- Ba2CaRuSe6 (#87): SOGGA density of states within about 0.2 eV of the Fermi energy 0.699 states/eV per atom, spin polarization around the Fermi energy -13.51 %, maximum local spin moment 0.178 μ_B
- Ru2CoSi (#216): optPBE-vdW density of states within about 0.2 eV of the Fermi energy 1.410 states/eV per atom, mean Fermi speed 2.072 10⁵ m/s, spin polarization around the Fermi energy -10.37 %, maximum local spin moment 1.384 μ_B
- Pd5Zn (#12): DFT (PBEsol) density of states within about 0.2 eV of the Fermi energy 1.294 states/eV per atom
- RhPd (#141): LAK density of states within about 0.2 eV of the Fermi energy 1.625 states/eV per atom, mean Fermi speed 3.048 10⁵ m/s
- SrAg3Al2 (#191), [0001] axis strained uniaxially by +3%: r2SCAN meta-GGA density of states within about 0.2 eV of the Fermi energy 0.428 states/eV per atom, longitudinal stress in uniaxial tension (+) or compression (−) 2.846 GPa
- HfMn2Sb2 (#139): HSE06 hybrid DFT density of states within about 0.2 eV of the Fermi energy 0.447 states/eV per atom, spin polarization around the Fermi energy -15.15 %, maximum local spin moment 4.287 μ_B
- IrCo2NiGa4 (#166): HSE12s density of states within about 0.2 eV of the Fermi energy 0.276 states/eV per atom, spin polarization around the Fermi energy 7.23 %, maximum local spin moment 1.838 μ_B
- PdNiGe2 (#11), pressurized to 6 GPa: DFT-LDA density of states within about 0.2 eV of the Fermi energy 0.329 states/eV per atom
- Ag4Zn5Al (P4/mmm): MS-B86bl (remark: doubtful) density of states within about 0.2 eV of the Fermi energy 0.264 states/eV per atom
- CaRhCoP2 (#119), pressurized to 4 GPa: DFT (PBEsol) density of states within about 0.2 eV of the Fermi energy 0.631 states/eV per atom, spin polarization around the Fermi energy 7.17 %, maximum local spin moment 0.312 μ_B
- Hf2Cr3Fe (#166): optPBE-vdW density of states within about 0.2 eV of the Fermi energy 1.003 states/eV per atom, spin polarization around the Fermi energy 4.10 %, maximum local spin moment 0.462 μ_B
- NiAs-type chromous sulfide (#194), lattice parameters set to TiS values: LAK density of states within about 0.2 eV of the Fermi energy 0.522 states/eV per atom, mean Fermi speed 3.209 10⁵ m/s, spin polarization around the Fermi energy 36.52 %, maximum local spin moment 3.676 μ_B; vs experiment: unstrained CrS (monoclinic, C2/c): ordered moment 3.4 μB (for Cr, neutron diffraction)